DFT results

An O atom (bonded to 2 Ga and 2 Zn; 2.50 Å from the defect) at an O vacancy holding one H (charge -1; as H on metal; the missing O was bonded to 2 Ga and 2 Zn; nearest metals Ga at 1.8 Å, Ga at 2.2 Å, Zn at 2.4 Å, Zn at 2.6 Å and Zn at 2.9 Å) in amorphous 1:3:6 indium-gallium-zinc oxide was studied in LAK on r2SCAN geometries (remark: such values missed their lab check; a learned potential made the glass; metals trap two of the electrons, and in HSE06 such forms are almost never as stable as charge +1), where its ¹⁷O quadrupole coupling C_Q (eQV_zz/h) equals 2.31 MHz.
Within ωB97M-V//ωB97X-D3(BJ), gaseous SiF3(SMe) (name: trifluoro(methanethiolato)silane) (remark: not checked against measurements; spin-contaminated) is found to have a VDE of the anion (dissociated into weakly bound fragments) of 4.34 eV.
Within HSE06 on r2SCAN+rVV10 geometries, a 5-layer stack of WS2 in AbA CaC AbA BaB AbA stacking (sites lettered from the bottom, anions in capitals) (remark: not checked against measurements) is found to have a calculated band-gap energy of 1.69 eV.
the gas-phase reaction Al(CH3)ClI → Al(CH3)I + Cl was studied in a collision-limit estimate on CCSD(T)//PBE0-D3(BJ) with Lindemann falloff (remark: not checked against measurements), where its log10 of the upper limit to the rate constant in s⁻¹ at 300 °C in 100 Pa of N2 equals -28.0.
A Zn atom (bonded to 4 O; 2.89 Å from the defect) at an O vacancy (charge 0; the missing O was bonded to 2 In and 1 Zn; nearest metals In at 1.8 Å, In at 1.8 Å, Zn at 2.9 Å, Zn at 3.4 Å and Ga at 3.6 Å) in amorphous InGaZnO4 was studied in r2SCAN (remark: such values missed their lab check; a learned potential made the glass), where its nuclear quadrupole coupling constant C_Q of ⁶⁷Zn equals -18.3 MHz and its EFG tensor asymmetry equals 0.42.
parallel bilayer InSe at the midpoint of the sliding path from AbbA BccB to AbbA CaaC (at -4% biaxial strain, sites lettered from the bottom, anions in capitals) was studied in LDA (remark: not checked against measurements), where its stacking energy relative to AbbA BccB equals 15.45 meV per unit cell and its interlayer spacing d (between the facing atomic planes) equals 3.086 Å.
An O atom (neighbours Ga at 1.86 Å (which has 3 O), Ga at 1.88 Å (4 O), Ga at 1.90 Å (5 O); 2.98 Å from the defect) at an O vacancy (charge +1; the missing O was bonded to 4 Ga; nearest metals Ga at 1.8 Å, Ga at 2.2 Å, Ga at 2.2 Å, Ga at 2.3 Å and Ga at 3.4 Å) in amorphous Ga2O3 (a-Ga2O3) was studied in r2SCAN (remark: not checked against measurements; a learned potential made the glass; this form is never the stable one in HSE06), where its ¹⁷O isotropic hfcc equals -39.3 MHz, its smallest-magnitude ¹⁷O A-tensor principal component equals -27.9 MHz, its ¹⁷O hyperfine principal value (intermediate in magnitude) equals -28.1 MHz and its largest-magnitude ¹⁷O A-tensor principal component equals -62.0 MHz.
Within ωB97M-V//ωB97X-D3(BJ), Cl loss from gas-phase MoHCl2⁺ to give rearranged MoHCl⁺ (remark: not checked against measurements) is found to have an energy change on dissociation at 0 K of 3.15 eV.